compound & symmetry & case & theory & remark & result \\
\hline
decomposition of chemisorbed or physisorbed AlH$_{3}$F to surface-bound AlH$_{2}$F and H on Al/Ru-terminated RuAl(110) & - & - & RPBE//rev-vdW-DF2 & this method puts whole depositions too far uphill & reaction energy with each species adsorbed separately -1.07 eV \\
SiH$_{3}$-elimination step cyclo[CH(SiH$_{3}$)CHCHCHCH]* → (Cp)* + SiH$_{3}$* on a Ni/Si-terminated NiSi(010) slab (cell axes ordered b < a < c) & - & - & optB88-vdW//rev-vdW-DF2 & not checked against measurements; a pose with a barely broken bond is lower & reaction energy with each species adsorbed separately -0.05 eV \\
previously adsorbate-free (110) face of rutile-structure SnO$_{2}$ in which 2 fluorine atoms take the place of each of 7.0 oxygen atoms per nm² & - & 1.29 nm² cell & HSE06//r²SCAN+rVV10 & a rebuilt layer, which a real surface needn't reach; sensitive to the slab's thickness & vacuum level shift relative to the unmodified surface, referenced to the electrostatic potential deep in the slab 2.12 eV \\
amorphous In-Ga-Zn-O (In:Ga:Zn = 2:3:1) & - & O atom (bonded to 2 In and 1 Ga; 3.96 Å from the defect) at an O vacancy holding one H (charge +1; as H on metal; the missing O was bonded to 1 In and 2 Ga; nearest metals Ga at 1.8 Å, In at 1.9 Å, Ga at 2.8 Å, Ga at 3.3 Å and Ga at 3.4 Å) & HSE06 on r²SCAN geometries & such values missed their lab check; a learned potential made the glass & NQCC C_Q for ¹⁷O 5.34 MHz \\
wurtzite beryllium oxide & - & boron-vacancy pair (BBe–VBe), charge -1, atom: B with 4 O at 1.42 to 1.55 Å, part of the defect & r²SCAN ΔSCF & such values missed their lab check, which had only other elements & ΔE$_{B}$(B 1s) relative to B_Be (q = +1) -1.50 eV; initial-state B 1s binding-energy shift with respect to the B_Be defect with charge +1 -1.53 eV; final-state screening term in ΔE$_{B}$(B 1s) relative to B_Be(q = +1) 0.03 eV \\
wurtzite gallium nitride & P6$_{3}$mc & aluminum-cadmium pair (AlGa–CdGa), charge 0, spin 1/2, about Cs symmetry, nucleus: Ga with 4 N at 1.94 to 1.95 Å, 1.95 Å from the atom with the most spin & DD-PBE0 on HSE06 geometries & the isotropic part lacks core polarization & ⁶⁹Ga isotropic hyperfine coupling -79.8 MHz; anisotropic part (A∥ − a$_{iso}$)/2 of the ⁶⁹Ga hyperfine interaction 1.76 MHz \\
titanium disilicide (TiSi$_{2}$) & Cmcm & phosphorus in an interstitial position (P$_\text{i}$), another low site, P takes a site of Si and pushes that atom out, P next to 3 Si and 4 Ti, host Si displaced off the lattice sites, 0.35 Å from the nearest ideal Si site & RPBE on rescaled r²SCAN geometries & not checked against measurements; the lowest interstitial has a host atom off its site, which may take a high barrier to reach & energy above the r2SCAN most stable configuration, P neighboured by 2 Si and 6 Ti with host Si shifted from its lattice positions, ZPE not included 0.09 eV \\
alpha-gallium oxide & R$\bar{3}$c & molybdenum at the gallium position (MoGa), charge +3 & HSE06 (partly with r²SCAN force constants) + T-matrix & not checked against measurements; the defect's scattering is probably a little low; a charged defect's resonance can depend on the cell's size; the change in the bonds probably reaches beyond the atoms calculated & lowest resonance frequency in phonon scattering from the phase shifts, including broad resonances 3.1 THz \\
MoO$_{2}$Cl$_{2}$ + CH$_{3}$CH$_{2}$OH → MoO$_{2}$(CH$_{3}$CH$_{2}$O)Cl + HCl (gas-phase protonolysis) & - & - & CCSD(T)//ωB97X-D3(BJ) & the same calculation in ωB97M-V missed its lab check on activation energies; its basis overbinds saddles with such heavy atoms, so the barrier is probably too low & ΔH‡ (298 K, singlet path, vs. separated reactants) 19.1 kJ mol⁻¹ \\
homogeneous gas reaction in which NbH$_{3}$Cl$_{2}$ and SiH$_{4}$ swap ligands to yield NbH$_{4}$Cl and SiH$_{3}$Cl & - & - & ωB97X-D3(BJ) & - & entropy of activation at 298 K and 1 bar (singlet pathway, from separated reactants) -159.0 J/(mol K); ZPE correction to the singlet barrier height measured from the isolated reactants 14.6 kJ mol⁻¹ \\
clean Ge(001)-(2×1) apart from the reaction site & - & reaction I* + H* → HI(g) (recombinative desorption) at facing atoms of two dimer rows (Ge-I and Sn-H), 2.56 nm² cell & RPBE//r²SCAN+rVV10 & r2SCAN+rVV10 missed its lab check on barriers; no saddle was found & activation energy 0.85 eV \\
amorphous In-Ga-O with In:Ga = 2:1 & - & In atom (with a share of the trapped electrons; neighbours O at 2.19, 2.22, 2.26, 2.29 and 2.64 Å; nearest metal Ga at 2.66 Å; 1.75 Å from the defect) at an O vacancy (charge 0; the missing O was bonded to 1 In and 2 Ga; nearest metals In at 1.8 Å, Ga at 1.8 Å, Ga at 2.7 Å, Ga at 3.0 Å and In at 3.6 Å) & HSE06 on r²SCAN geometries & such values missed their lab check, which had only other elements; a learned potential made the glass; the structure isn't a minimum in HSE06; it may ionize in a larger cell & ¹¹⁵In quadrupolar coupling constant C_Q 299 MHz; asymmetry parameter η of the electric field gradient tensor 0.46 \\
wurtzite ZnS with 33.3% Ca on the cation sublattice & - & stress-free, one quasi-random Zn32Ca16S48 cell, uniform polarization reversal through the layered hexagonal structure & r²SCAN+rVV10 & - & transition-state cell volume normalized per cation site 43.78 Å^3; c/a ratio at the transition state 1.351; calculated bandgap (at the transition state) 2.32 eV \\
the reaction Mo((CH3)3CN)2(N(CH3)2)2* → Mo((CH3)3CN)2(N(CH3)2)* + N(CH3)2* on Mo(321) precovered with 5.4 CH3 per nm² & - & 1.67 nm² cell & harmonic transition-state theory on rev-vdW-DF2 & this method missed its lab check on clean surfaces' barriers; the layer rearranges into a higher form than its reference, and a lower one may exist; an adsorbed state may be short-lived; the barrier may be far too high, as the path may not begin at the reactant's lowest pose; the saddle has no imaginary mode on a rigid slab; the search may have missed a lower arrangement of the layer; may be too fast, as any rise to the separated fragments isn't counted & log₁₀ of the forward rate constant k$_{f}$ (s⁻¹) at 200 °C 4.1; log₁₀ of the forward rate constant k$_{f}$ (s⁻¹) at 300 °C 5.6; log₁₀ of the forward rate constant k$_{f}$ (s⁻¹) at 400 °C 6.6 \\
amorphous In-Ga-O with In:Ga = 1:5 & - & Ga atom (bonded to 4 O; 3.73 Å from the defect) at interstitial H (charge +1; as a hydroxyl; nearest metals Ga at 2.4 Å, Ga at 2.5 Å, Ga at 2.7 Å, Ga at 2.7 Å and In at 3.5 Å) & HSE06 on r²SCAN geometries & such values missed their lab check; a learned potential made the glass; includes a lasting rearrangement of the glass; the sign means little, as η is near 1 & ⁷¹Ga quadrupole coupling constant (C_Q) -16.4 MHz \\
monoclinic hafnium oxide & - & sulfur-hydrogen pair (S$_\text{O}$–H$_\text{i}$), charge 0, spin 1/2, on the O site with 3 Hf at a mean 2.08 Å, about C1 symmetry, nucleus: H with 1 S at 1.84 Å and 2 Hf at 1.98 to 2.36 Å, part of the defect and with the most spin & HSE06 hybrid DFT & this charge is never the stable one & ¹H Fermi contact coupling 632 MHz; ¹H anisotropic hyperfine constant b (A∥ = a + 2b) 8.05 MHz; Voronoi spin population of the atom 0.369 electrons; N$_{s}$↑ − N$_{s}$↓ in the atom's PAW sphere 0.165 electrons; p-orbital spin population in the atom's PAW sphere 0.002 electrons \\
amorphous In-Ga-Zn oxide (In:Ga:Zn = 3:2:1) & - & O atom (bonded to 1 In, 1 Ga and 1 Zn; 3.97 Å from the defect) at interstitial H (charge -1; as a hydroxyl; nearest metals Ga at 2.5 Å, In at 2.6 Å, Zn at 2.6 Å, Zn at 3.0 Å and In at 3.1 Å) & HSE06 on r²SCAN geometries & such values missed their lab check; a learned potential made the glass; it may ionize in a larger cell; metals trap two of the electrons, and in HSE06 such forms are almost never as stable as charge +1; includes a lasting rearrangement of the glass & NQCC C_Q for ¹⁷O 4.88 MHz \\
F⁻ attack on a SiF$_{3}$-N(CH$_{3}$)SiH$_{3}$ cluster representing SiCN with Si–N bond rupture in aqueous medium & - & 3 further explicit waters, etchant at 1 mol/L, associative path & DLPNO-CCSD(T)/CBS//B3LYP-D4 plus ωB97M-V/SMD solvation & this method missed its lab check & fourth transition-state free energy with respect to infinitely separated reactants (silicon–nitrogen bond cleavage, 25 °C) -31.1 kJ mol⁻¹; ΔG$_{PC}$ relative to isolated reactants (T = 25 °C) -51.9 kJ mol⁻¹ \\
ordered Hf$_{0.5}$Zr$_{0.5}$O$_{2}$ & P$\bar{1}$ & barium at the hafnium position (BaHf), an ordered alloy, with the pure elements as reservoirs & r²SCAN with HSE06 band edges & not converged with the cell's size; not checked against measurements & formation energy for E$_{F}$ in the middle of the band gap 6.73 eV; equilibrium charge state for a mid-gap Fermi level -2 e \\
HfSiO4 & I41/amd & La on Hf's site next to a vacancy of O, charge +2, spin 1/2, about C1 symmetry, nucleus: O with 1 Si at 1.60 Å, 1 Hf at 2.13 Å and 1 La at 2.43 Å, 2.41 Å from the atom with the most spin & r²SCAN on HSE06 geometries & the defect's images may have set the spin's place; in a test radical the isotropic part was over 25% off the all-electron value & Fermi contact hyperfine coupling a$_{iso}$ of ¹⁷O -10.9 MHz; ¹⁷O anisotropic hfi parameter (A∥ − a)/2 -18.8 MHz \\
alpha-quartz germanium dioxide & - & silicon at the germanium position (SiGe), charge 0, C2 symmetry, local vibrational mode: the 10th highest of 10, in a phonon gap & r2SCAN meta-GGA & - & proportion of the vibrational mode's kinetic energy carried by an O neighbour 1.62 Å away from the Si of the defect (greater share of 2 such neighbours) 0.17; proportion of the vibrational mode's kinetic energy carried by an O neighbour 1.63 Å away from the Si of the defect (greater share of 2 such neighbours) 0.15; mode kinetic energy fraction on the defect Si 0.14; kinetic energy distribution (KED) fraction for the more weakly contributing of 2 O atoms located 1.62 Å from the defect Si 0.14; kinetic energy distribution (KED) fraction for the more weakly contributing of 2 O atoms located 1.63 Å from the defect Si 0.14; fraction of the mode's kinetic energy on a nearby Ge atom (largest contribution among 4 such atoms) 0.04 \\
α-quartz SiO$_{2}$(10$\bar{1}$0) with 7.6 vicinal silanols per nm² & - & Cl atom (bonded to Al; accepting an H bond from O) of intact adsorbed AlMe2Cl, coverage 0.76 per nm² & r²SCAN+rVV10 & - & chlorine–aluminum bond length 2.20 angstrom; H···acceptor distance of the hydrogen bond accepted from O 2.08 angstrom; height along the surface normal, measured from the adsorbate-free slab's topmost heavy atom 2.3 angstrom \\
cadmium-doped GaSb (F-43m) with a dopant concentration of 5.5×10²⁰ atoms/cm³ (3.12% of the gallium replaced) & - & periodic array of neutral dopants, at the undoped r2SCAN+rVV10 lattice, no spin-orbit coupling & r2SCAN meta-GGA & not checked against measurements & distance of the Fermi level below the top of the valence band when as many holes are added to the undoped host's rigid bands 0.254 eV; rigid-band DOS at E$_{F}$ of the host at the same p-type carrier concentration 3.4e+21 per eV per cm³ \\
hydroxylated wurtzite ZnO(0001), with 5.6 bridging OH per nm² & - & surface Zn atom (bonded to 4 O, and to O of the adsorbate; 1.1 Å below the adsorbate-free surface's top heavy atom; one of 4 alike) beside reacted HCOOH (split into OH (on Zn) and CHO (on O and Zn)), coverage 0.92 per nm² & PBEsol ΔSCF on r²SCAN+rVV10 geometries & the slab has an unscreened polarization field; the slab's own field lowers the top's lines by roughly 0.2 eV against the substrate's; its calibration, in a metal, may not carry over; other products may be lower & Zn 2p3/2 core-level binding energy (CLBE, from the surface's pre-adsorption vacuum level, aligned to one measured peak) 1024.15 eV \\
iridium monosilicide (IrSi) & Pnma & iron diffusing by the vacancy mechanism, on Ir's site, paired with a vacancy of Ir, axes b < a < c & r2SCAN meta-GGA & - & net atomic charge of Fe from Bader analysis, lowest-energy state 0.38 e; Fe magnetic moment in the lowest-energy configuration 2.56 Bohr magnetons; relaxation volume Ω$_{rel}$ of the lowest-energy state -5.1 Å^3; nearest iron-silicon separation in the lowest-energy state 2.42 angstrom; nearest iron-iridium separation in the lowest-energy state 2.70 angstrom \\
adsorbed atomic H on Al-terminated Al$_{3}$Ti(110) precovered with 8.6 × 10¹⁴ Br atoms/cm² & - & 1.4 nm² cell & rev-vdW-DF2 & the surface itself rearranges; the layer rearranges into a lower form than its reference; the layer has a lower arrangement that the search missed; may include a further rebuilding of the surface & Bader charge on the adsorbate (net) -0.76 e; ΔΦ$_{ads}$ 0.01 eV; wavenumber of the stiffest harmonic adsorbate mode 1489 cm-1 \\
hydroxyl-covered (0001) face of alpha-Al$_{2}$O$_{3}$ bearing 15.3 bridged OH groups per square nanometre & - & Al atom (in C4H10AlO2; bonded to 2 O, and to 3 O of the surface) of the adsorbed product of the step O-AlMe(OiPr)* + H2O2 → O-Al(OMe)(OiPr)* + H2O (earlier: AlMe2(OiPr) monomer binds at O-H and loses Me as CH4), coverage 0.73 per nm² & r²SCAN ΔSCF on r²SCAN+rVV10 geometries & not checked against measurements; the product may have lower forms & E$_{B}$(Al 2p3/2) − E$_{B}$(Al 2p3/2 of gaseous AlMe2(OiPr), site bonded to O and 2 C) -1.78 eV; initial-state part of the Al 2p3/2 shift (relative to Al bonded to O and 2 C in gaseous AlMe2(OiPr)) -0.96 eV; ΔBE_fs(Al 2p3/2) relative to Al bonded to O and 2 C in gas-phase AlMe2(OiPr) -0.82 eV \\
five-coordinate site of α-AlF$_{3}$(01$\bar{1}$2) & - & reaction Al(dmae)* + F* + Hdmae(g) → Al(dmae)2* + HF(g) (dmae = 2-dimethylaminoethoxide) at a top Al atom (originally bonded to 5 F), 1.92 nm² cell & RPBE//r²SCAN+rVV10 & not checked against measurements; a state may be metastable & ΔE$_{uptake}$ of the ligand 1.18 eV \\
amorphous Ga-Zn-O with Ga:Zn = 2:1 & - & O atom (bonded to 2 Ga and 1 Zn; 2.65 Å from the defect) at an O vacancy holding two H (charge 0; as two H on metals; the missing O was bonded to 3 Ga; nearest metals Ga at 1.8 Å, Ga at 2.1 Å, Ga at 2.2 Å, Zn at 3.4 Å and Ga at 3.5 Å) & HSE06 on r²SCAN geometries & such values missed their lab check; a learned potential made the glass & NQCC C_Q for ¹⁷O 5.56 MHz \\
beta-silicon nitride & - & carbon-hafnium pair (CSi–HfSi), net spin 0 μB at charge 0 and 1 μB at charge -1 & DD-r²SCAN & such values missed their lab check & vertical emission energy for radiative electron capture at charge state 0 2.18 eV; vertical photoionization energy for electron emission from charge state -1 4.11 eV; vertical emission energy for radiative hole capture at charge state -1 2.84 eV; vertical absorption energy for exciting a valence band electron to the defect at charge 0 4.77 eV \\
2H-tungsten diselenide & P6$_{3}$/mmc & nitrogen at the selenium position (NSe), 2H polytype, at the measured lattice, charge -1, C3v symmetry, local vibrational mode: the 2nd highest of 3, mainly a stretch of W-N, degenerate & HSE06 hybrid DFT & - & harmonic wavenumber 580 cm-1 \\
perovskite CaTiO$_{3}$ with 1 Zn and 2 Ta both substituting for Ti per 8 formula units & - & lowest arrangement found, stress-free, space group P1 & r²SCAN+rVV10 & not checked against measurements & mean Ta–X distance (X = bonded atom) 1.975 angstrom; shortest Ta bond length 1.929 angstrom; Ta-site ECoN 5.9; maximum Ta displacement from the ideal position 0.01 angstrom; maximum O displacement from the ideal position 0.55 angstrom \\